Formula	Symmetry	Functional	Result
MgIr2Zn6	R-3m	DFT-r2SCAN	D(EF) 0.26 per eV per atom
perovskite SrCeO3	-	DFT-r2SCAN	elastic constant C11 208 GPa; elastic constant C12 79.2 GPa; elastic constant C13 95.7 GPa; elastic constant C22 191 GPa; elastic constant C23 83.2 GPa; elastic constant C33 193 GPa
trigonal Rb3BiSb2O6	P-3m1	DFT-r2SCAN	E(VB) − E(VB−1) 1.32 eV
monoclinic RbTl(CO3)2	C2/c	DFT-r2SCAN	conduction-band density-of-states effective mass 0.87 m_e; effective density of states in the conduction band at room temperature 2e+19 per cm³; ΔE to next CB 0.13 eV; hole effective mass mh* 2.7 m_e; density of states effective mass of holes 5.9 m_e; valence band effective density of states Nv at room temperature 3.6e+20 per cm³
tetragonal ordered Mg4In0.5Ga2.5	I-4	DFT-r2SCAN	In 5s partial density of states at the Fermi level per eV per In atom 0.14; In 5p partial density of states at the Fermi level per eV per In atom 0.72; Ga 4s partial density of states at the Fermi level per eV per Ga atom 0.090; Ga 4p partial density of states at the Fermi level per eV per Ga atom 0.76
monoclinic KCeSiSe4	P21	r2SCAN+rVV10	ΔE to next VB (same spin) 0.00 eV; energy separation between the spin-up and spin-down valence-band maxima 1.01 eV
Ba3MgGa2	P21/c	DFT-r2SCAN	magnetization M 0.01 μ_B/atom
tetragonal La3Cu4P4F2	I4/mmm	DFT-r2SCAN	mean ε2 over 800–2500 nm (interband only, no Drude term) 8.7
tetragonal Zr2TiNbN	P4/mmm	DFT-r2SCAN	average Bader volume of Zr 16.3 Å^3; average Bader volume of Ti 13.0 Å^3; average Bader volume of Nb 27.1 Å^3; average Bader volume of N 11.9 Å^3
tetragonal Mn3Si	I4/mmm	DFT-r2SCAN	reflectance (λ = 450 nm) 50 %; reflectance (λ = 550 nm) 53 %; reflectance (λ = 633 nm) 54 %; reflectance (λ = 650 nm) 54 %
monoclinic Ni3In4	C2/m	DFT-r2SCAN	λ_dip (reflectance) 530 nm; dip reflectance 47 %
rhombohedral LiZnPO4	R3	DFT-r2SCAN	elastic constant C15 -0.8 GPa
triclinic Ba3WO6	P-1	DFT-r2SCAN	elastic constant C44 12.7 GPa; elastic constant C55 39.5 GPa; elastic constant C66 42.4 GPa; elastic constant C14 -5.6 GPa; elastic constant C15 -10.1 GPa; elastic constant C16 5.0 GPa
MgCd3Se4	P-43m	r2SCAN+rVV10	n(Cd 4d) per atom summed over filled states 10; DOS-weighted average of E − E_VBM over occupied Cd 4d states -7.65 eV; n(Se 4p) per atom summed over filled states 5.2; DOS-weighted average of E − E_VBM over occupied Se 4p states -1.82 eV
monoclinic ordered ZnIn1.5Ga3.5	P2/m	DFT-r2SCAN	resistivity–mean free path product along the worst axis 13.2 ×10⁻¹⁶ Ω m²
triclinic C12H22CoO6	P-1	r2SCAN+rVV10 shifted to the HSE06 gap	refractive index extrapolated to infinite wavelength 1.62; electronic contribution to the dielectric constant 2.61; refractive index n (λ = 589 nm) 1.64; double refraction at long wavelengths 0.206; birefringence Δn at 589 nm 0.231; Abbe number Vd 34
tetragonal KSr2Ta3O10	P4/mmm	DFT-r2SCAN	energy above hull (E_hull) 32 meV/atom; atomisation energy per atom 6.72 eV/atom; ρ 6.51 g cm⁻³; formation energy with SOC -3.170 eV/atom
triclinic CuFeCl5	P-1	r2SCAN+U+rVV10 shifted to the HSE06 gap	refractive index extrapolated to infinite wavelength 2.03; electronic contribution to the dielectric constant 4.13; refractive index n (λ = 589 nm) 2.21; double refraction at long wavelengths 0.313; birefringence Δn at 589 nm 0.513; E_onset (direct absorption, α = 1/μm) 2.56 eV
rhombohedral K2SnTeO6	R3	DFT-r2SCAN	energy above hull (E_hull) 6 meV/atom; atomisation energy per atom 4.10 eV/atom; ρ 4.51 g cm⁻³; formation energy with SOC -1.665 eV/atom
tetragonal TiPd	P4/mmm	DFT-r2SCAN	shear modulus μ 63.8 GPa; E-modulus 170 GPa; Poisson's ratio (μ) 0.33; ρ 8.30 g cm⁻³; bulk modulus −V(∂P/∂V) 165 GPa; universal anisotropy index (5G_V/GR + KV/KR − 6) 1.2
MgCo4Al8	I4/mmm	DFT-r2SCAN	magnetic polarization J 0.10 T; degree of spin polarisation at the Fermi energy -27 %
Mn2Ni5Zn2	C2/m	DFT-r2SCAN	unsigned quadrupole coupling constant (QCC) of Zn 7.40 MHz; frequency of the uppermost Zn NQR line 2.20 MHz
orthorhombic Y3Al4	Immm	DFT-r2SCAN	average Bader volume of Y 18.5 Å^3; average Bader volume of Al 26.4 Å^3
monoclinic NaCaBiO3	C2/c	DFT-r2SCAN	r2SCAN gap without SOC 2.56 eV